2D heterojunction of monolayer SnS2 and polar α-In2Se3-structured monolayer In2Te3, 2×2 on √3×√3 cells, rotated by 30°, the polar layer strained to fit | r2SCAN+rVV10 (remark: not checked against measurements) | biaxial strain of the α-In2Se3-type In2Te3 layer: -2.39 % | magnitude of the electrostatic potential step across a lone α-In2Se3-type In2Te3 layer on this lattice: 1.033 V | biaxial strain of the SnS2 layer: 0.00 %